Calculated properties

When oxygen interstitial defect in amorphous In-Ga-Zn oxide of metal composition In:Ga:Zn = 4:1:1 (peroxide dumbbell when relaxed at charge 0, O–In bonds of 2.21/2.24 Å at one end and 2.16/2.19/2.36 Å at the other) is calculated with DD-PBE0 (remark: a learned potential made the glass; not checked against measurements, and a related check on crystals missed; one site in one model), the (0/2-) level's depth below the conduction band minimum is 0.98 eV and the (0/2-) level relative to the valence band maximum is 1.99 eV.